| crystal | space group | functional | bulk modulus [GPa] |
|---|---|---|---|
| Ag3PTe4 | Pmn21 | r²SCAN | 41 |
| kesterite Ag2ZnSnTe4 | - | r²SCAN | 43 |
| HfPS | Immm | r²SCAN+rVV10 | 130 |
| antiperovskite La3InN | Pm-3m | r²SCAN | 69 |